[collision-limit rate theory on CCSD(T)//ωB97X-D3(BJ)] the gas-phase protolysis InF3 + CH3CH(CH3)OH → In(CH3CH(CH3)O)F2 + HF (remark: the same calculation in ωB97M-V missed its lab check on rates; no saddle was found, and the real rate may be far lower; the pair may be trapped as a complex): log10 of an upper bound on the high-pressure-limit rate coefficient in cm³ molecule⁻¹ s⁻¹ at 100 °C = -11.1, log10 of an upper bound on the high-pressure-limit rate coefficient in cm³ molecule⁻¹ s⁻¹ at 200 °C = -11.1, log10 of an upper bound on the high-pressure-limit rate coefficient in cm³ molecule⁻¹ s⁻¹ at 300 °C = -11.1, log10 of an upper bound on the high-pressure-limit rate coefficient in cm³ molecule⁻¹ s⁻¹ at 400 °C = -11.1
[r²SCAN ΔSCF on HSE06 geometries] a-Al2O3 on a-InGaZnO4, O atom (bonded to 1 Ga at 1.91 Å, 1 Sn at 2.03 Å and 1 In at 2.14 Å; bonded to the added Sn; 1.5 Å into the amorphous InGaZnO4 from the interface) at Sn on Ga's site with added F (charge 0; 2.8 Å into the amorphous InGaZnO4 from the interface) in a stack (remark: atoms' shifts narrowly missed their lab check; one small model of the interface; includes a wider rearrangement of the stack): defect-induced shift in the O 1s binding energy of the same atom = 0.38 eV
[ωB97X-D3(BJ)] HfF4 + In(CH3)3 → Hf(CH3)F3 + In(CH3)2F (gas-phase ligand exchange): new Hf–C bond length in the first product = 2.20 angstrom, Mayer bond index for the Hf-C bond formed in the first product = 1.03, q_Hf (Hirshfeld, product 1) = 0.97 e, newly formed In–F bond distance in product 2 = 1.98 angstrom, In-F Mayer BO (bond formed, product 2) = 0.78, In Hirshfeld charge (product 2) = 0.68 e
[r²SCAN+rVV10] a shorted capacitor of polar (Pca21) ZrO2 (001) between W(110) electrodes, 8 cation planes thick, bcc W strained to fit the film, abrupt single-domain model, polarization counted from cubic fluorite, with 1/2 O removed for each outermost cation at its top interface, polarized away from the top interface, planes counted from the interface that the polarization points away from (remark: not checked against measurements): out-of-plane component of the cation–anion relative polar displacement for cation layer 2 = 0.30 angstrom, out-of-plane component of the cation–anion relative polar displacement for cation layer 3 = 0.31 angstrom, out-of-plane component of the cation–anion relative polar displacement for cation layer 4 = 0.31 angstrom, out-of-plane component of the cation–anion relative polar displacement for cation layer 5 = 0.32 angstrom, out-of-plane component of the cation–anion relative polar displacement for cation layer 6 = 0.32 angstrom, out-of-plane component of the cation–anion relative polar displacement for cation layer 7 = 0.32 angstrom